Compound  Space group  Functional  Result
Cd3Zn3SeTe5  P3m1  r2SCAN  lowest zone-center optical phonon frequency (negative if imaginary) 20.37 cm⁻¹
As1 F5 Tl2  I4mm, No. 107  PET-MAD-S 1.6 (machine-learned potential)  ΔEf -2.09 eV atom⁻¹